When Sb_Mo at the 71° mixed 1/2⟨111⟩ dislocation in Mo (Im-3m) (slip vector 1/2⟨111⟩ on (110), line sense along ⟨111⟩, one defect per 8.1 Å of dislocation length) is calculated with PBEsol, the d<sub>NN</sub>(Sb) at the dislocation core is 2.74 angstrom, the Löwdin Q(Sb), core site is -0.02 e, the lowest-energy site to core center distance is 2.3 angstrom and the excess Voronoi volume of the lowest-energy site, evaluated in the undecorated dislocation core is 12.4 %.